Simulation summary

trigonal ordered Mg0.125Zn0.875O (P3m1, #156), lithium atom occupying a zinc lattice site (Li_Zn), site 1b at 1/3 2/3 0.5, in the growth that favours it most; r2SCAN with HSE06 band edges (remark: further charges may be stable); charge-state +1 formation energy (EF at the VB maximum) 2.10 eV; charge-state 0 formation energy (EF at the VB maximum) 1.64 eV; charge-state -1 formation energy (EF at the VB maximum) 2.18 eV
tetragonal Ca4GeP4 (P42/nmc, #137), antisite germanium on the phosphorus sublattice (Ge_P); r2SCAN with HSE06 band edges (remark: further charges may be stable); (+3/+1) transition level above the valence band 0.27 eV; (+3/+1) transition level below the conduction band 0.54 eV; (+1/0) donor level above the valence band 0.29 eV; donor ionization energy (+1/0) 0.51 eV
Ca2TiO4 (I4/mmm), (103) surface, ending in half a plane of O over Ca; r²SCAN; occupied surface-state energy referenced to the valence band top 0.62 eV; direction-averaged surface stress (tensile positive) -0.1 N/m
monoclinic CaHfSiO5 (C2/c, #15), (100)-oriented surface, terminated by O over O and CaHfSiO; r²SCAN; outward relaxation of surface O atoms relative to the slab center -0.09 Å
monoclinic Ni5O6 (C2/m, #12), (110)-oriented surface, terminated by O over Ni; r²SCAN; direction-averaged surface stress (tensile positive) 0.7 N/m
Ba2Hf3O8 (C2/m), Hf on Ba's site; HSE; (+2/+1) double donor level above the valence band 4.85 eV; (+2/+1) double donor level below the conduction band 0.86 eV; (+1/0) donor level above the valence band 4.90 eV; donor ionization energy (+1/0) 0.81 eV
wurtzite AlN (P63mc, #186), zirconium atom occupying an aluminum lattice site (Zr_Al); HSE (remark: shallow levels aren't counted); maximum stable defect charge q 1 e; lowest stable q -1 e
monoclinic Sr3Fe2O8 (C2/m, #12), (110)-oriented surface, terminated by half a layer of Sr over Sr and O; r²SCAN; direction-averaged surface stress (tensile positive) 0.1 N/m